{"compound": "SrCaNi4As4", "space_group": "C2/m", "system": "(010) surface, 6.1 Å film", "method": "WC", "E_vac − E_F [eV]": 3.56}
{"compound": "monoclinic GaLuO3", "space_group": "#12", "system": "neutral O monovacancy (V_O) (site 2 of 3), 30-atom cell, μ_i = μ_i(pure element)", "method": "r2SCAN", "remark": "doubtful: it includes the strain energy of another functional's geometry", "ΔE_f [eV]": 5.42}
{"compound": "CuPt-ordered GaP0.5As0.5", "method": "HSE06@PBE", "calculated largest energy gap near the Fermi level [eV]": 1.796, "calculated gap between the highest occupied and lowest unoccupied levels [eV]": 1.796, "measured": "GaP0.5As0.5 (alloy, F-43m): band gap 2.05 eV"}
{"compound": "Cr2SbTe", "space_group": "P-6m2", "method": "PBEsol", "formation enthalpy [eV per atom]": 0.10}
{"compound": "Hf3ZrC3N", "space_group": "R3m", "system": "B substituting for C (site 3 of 3), 1 in 12", "method": "SevenNet-0 (machine-learned potential)", "energy of substitution [eV]": 1.14}
{"compound": "cubic AlCuNi", "space_group": "#216", "system": "(110) facet, 5.9-Å-thick slab", "method": "PET-OMat-S (machine-learned potential)", "surface formation energy [J m-2]": 1.26}
{"compound": "tetragonal InNaTe2", "space_group": "#140", "system": "(101) facet, 5.4-Å-thick slab", "method": "PBEsol", "avg. NN distance r_NN [Å]": 2.892, "geometric slab thickness excluding atomic radii [Å]": 4.485, "closest atom–atom distance [Å]": 2.787}
{"compound": "monoclinic ordered Si0.25Ge0.75O2", "space_group": "#5", "method": "r2SCAN", "formation enthalpy [eV per atom]": -2.06}